DFT results

clean (100) surface of TiN, reaction RuCpEt(CO)2 → Ru(C5H5)(CO)2* + Et* (RuCpEt(CO)2 = dicarbonyl(cyclopentadienyl)(ethyl)ruthenium) at a full inhibitor layer of acetylacetone (enol) (bound by Hacac → C5H7O2* + ½ H2; 3.4 per nm²), less one molecule per cell,, supercell area of 1.78 nm²; rev-vdW-DF2//r2SCAN+rVV10 (remark: not checked against measurements; its electronic state is in doubt); transition-state level, with the zero of energy at the separated reactants 0.94 eV; surface reaction barrier starting from the adsorbed state 1.28 eV; change in transition-state energy on inhibition, inhibited minus uninhibited, most favourable site on each surface 1.00 eV